Simulation summary

•Ge≡Ge3 defect near the GeO₂/Ge(001) interface, 0.8 Å deep in Ge, measured from interface 1
functional: TASK
remark: one site in one model; shallow levels aren't counted
stable charge across the gap of Ge: -1 e